First-principles data

Ca2Zn3Si (space group R-3m)
functional: PBEsol
average volume per atom: 18.5 Å3/atom

orthorhombic BRu (space group Immm, No. 71)
functional: r2SCAN
average volume per atom: 10.3 Å3/atom

CsGaSe2 (space group C2)
functional: TASK
electron effective mass m*: 1.34 m0

BeZn2Te3 (space group P3m1)
functional: evGW@r2SCAN
calculated Eg (direct): 3.246 eV